Simulation summary

1. Ca3Co2O7 (space group Cmc21): r2SCAN+U Curie–Weiss θ 53 K
2. Ag₄ZnGa₇ (space group P3̄m1, No. 164): DFT-r2SCAN electronic density of states at the Fermi level N(EF) 0.29 per eV per atom
3. HfPd5P (space group P4/mmm): DFT-r2SCAN unscreened Drude plasma energy 2.90 eV, solar absorptance αs (opaque) 46 %, T_lum (film thickness 10 nm) 15 %, width of the hyperbolic region 0.00 eV, average interband contribution to Im(ε) in the 800–2500 nm range 25
4. Sr₂(SeO₄)F₂ (space group C2/c, No. 15): DFT-r2SCAN ⟨q_Bader⟩(Sr) 1.71 e, ⟨q_Bader⟩(Se) 2.97 e, ⟨q_Bader⟩(O) -1.17 e, ⟨q_Bader⟩(F) -0.85 e
5. RaAu₂F₁₂ (space group P4̄m2, No. 115): DFT-r2SCAN electronic band gap at the r2SCAN level without SOC 2.44 eV
6. C₂H₁₄CuF₈N₂O₄V₂ (space group P1̄, No. 2): r2SCAN+U+rVV10 shifted to the HSE06 gap principal refractive index at 589 nm (14° from b) 1.52, index of refraction at 589 nm along a principal axis tilted 30° from a 1.57, refractive index (589 nm, 12° from c) 1.69
7. CsCmS₂ (space group R3̄m, No. 166): r2SCAN+rVV10 magnitude of the Cm spin magnetic moment with spin-orbit coupling 6.53 Bohr magnetons
8. BiInAl₂Se₆ (space group C2/c, No. 15): r2SCAN+rVV10 shortest Al–Se bond length 2.38 Å, shortest In–Se bond length 2.68 Å, shortest Bi–Se bond length 2.84 Å